{"formula": "interstitial-type Cl defect near the boundary of non-crystalline HfO2 on non-crystalline In3GaZn2O8", "case": "0.3 Å into the amorphous In3GaZn2O8 from interface 2, bonded to 1 O + 1 Zn at charge +1, bonded to 2 Hf + 1 Zn at charge -1", "xc": "HISS", "remark": "one site in one model; includes a wider rearrangement of the stack; the defect moves or rebonds away from this site; not converged with the cell's size; the same calculation in HSE06 missed its lab check", "effective correlation energy U_eff at charge state 0 [eV]": -1.47}
{"formula": "substitutional nitrogen impurity (N_O) in an amorphous oxide of Ga and Zn in the atomic ratio 1:5", "case": "at an O site originally bonded to Zn at 1.85 Å, Zn at 1.94 Å, Zn at 2.02 Å, Zn at 2.44 Å", "xc": "DD-PBE0", "remark": "a learned potential made the glass; not checked against measurements, and a related check on crystals missed; a single hole may be bound too weakly; one site in one model; includes a lasting rearrangement of the glass", "correlation energy U [eV]": -0.17}
{"formula": "interstitial O in the HfO2/Si(001) interface region", "case": "0.7 Å into the Si from interface 1, the upper (001) face of Si against HfO2, bonded to 2 Hf + 1 Si at charge 0, bonded to 3 Hf at charge -2", "xc": "TASK", "remark": "one site in one model; includes a wider rearrangement of the stack; its rebonding leaves an atom further out short of a bond; the defect moves or rebonds away from this site; not converged with the cell's size; its depth differs with its charge; the same calculation in HSE06 missed its lab check", "effective correlation energy U_eff at charge state -1 [eV]": -2.45}
{"formula": "As vacancy near the interface of Al2O3 on an As-terminated GaAs(001) surface", "case": "3.6 Å into the GaAs from interface 1, the upper As-terminated (001) face of GaAs against Al2O3, at a site bonded to 4 Ga", "xc": "TASK", "remark": "one site in one model; the defect moves or rebonds away from this site; not converged with the cell's size; the same calculation in HSE06 missed its lab check", "effective correlation energy U_eff at charge state -1 [eV]": 0.43, "effective correlation energy U_eff at charge state -2 [eV]": 0.11}
{"formula": "interstitial Si near the interface of Si4O5N2 on Si(001)", "case": "4.4 Å into the amorphous Si4O5N2 from interface 1, bonded to 1 N + 1 O at charge +2, bonded to 1 H + 1 N + 1 O + 1 Si at charge 0", "xc": "r2SCAN", "remark": "one site in one model; the defect moves or rebonds away from this site; the same calculation in HSE06 missed its lab check", "effective correlation energy U_eff at charge state +1 [eV]": -1.49}
{"formula": "Si vacancy near the Si2N2O/Si(001) interface", "case": "5.0 Å into the Si from interface 2, at a site bonded to 4 Si", "xc": "HSE06", "remark": "one site in one model; a nearby site is lower; a lower state of another sort isn't counted; its rebonding leaves an atom further out short of a bond; not converged with the cell's size; this method missed its lab check", "effective correlation energy U_eff at charge state +1 [eV]": 0.02, "effective correlation energy U_eff at charge state 0 [eV]": 0.97}
{"formula": "N on O's site near the interface of Al2O3 on GaN(0001)", "case": "2.7 Å into the amorphous Al2O3 from interface 1, the Ga face, (0001), of GaN against Al2O3, at a site bonded to 3 Al", "xc": "HISS", "remark": "one site in one model; includes a wider rearrangement of the stack; not converged with the cell's size; the same calculation in HSE06 missed its lab check", "effective correlation energy U_eff at charge state 0 [eV]": 1.51}
{"formula": "interstitial-type O defect near the boundary of non-crystalline HfO2 on non-crystalline In2O3", "case": "6.8 Å into the amorphous In2O3 from interface 1, bonded to 1 In + 2 O at charge +2, bonded to 4 In at charge -2", "xc": "TASK", "remark": "one site in one model; the defect moves or rebonds away from this site; its depth differs with its charge; the same calculation in HSE06 missed its lab check", "effective correlation energy U_eff at charge state +1 [eV]": -0.60}